Task: estimate the a study of an altermagnet's splitting in HSE06 (with r²SCAN+rVV10's k-mesh correction) result for FeTaO4 (iron(III) tantalate) (I41md) (remark: from a coarse k-mesh).
Answer: average altermagnetic spin splitting (HSE06) 0.131 eV

Task: estimate the r2SCAN result for Na3BiO4 (P2/c).
Answer: net spin moment 0.00 Bohr magnetons per atom